Y2Mn2O3S3 [P-4m2] by PW91 => magnetic moment per atom 0.76 μ_B/atom
Fe3 Ni4 Pd2 Pt3 [Pmm2], +1.12% shear, axes [010] and [100] by PBE => magnetic moment per atom 1.15 μ_B/atom
Cu1 Fe2 Ni5 [Pmmm], -0.5% (001) biaxial strain by r2SCAN => magnetic moment per atom 1.22 μ_B/atom
CoGa [R-3m] by PBE => magnetic moment per atom 0.37 μ_B/atom
Nb1 O8 Ti2 V1 [Cmm2] by revPBE => magnetic moment per atom 0.16 μ_B/atom
CaNi3Ge7 [R-3c] by PBE => magnetic moment per atom 0.00 μ_B/atom
Cr1 Fe1 Rh2 [Pmmm] by PBEsol (remark: doubtful) => magnetic moment per atom 0.53 μ_B/atom
L12 PtNi3 [Pm-3m], on the lattice of MnNi3 by SCAN => magnetic moment per atom 0.70 μ_B/atom; vs observed: unstrained PtNi3 (Cu3Au type, Pm-3m): saturation moment per atom 0.415 μB (0 K, ordered state)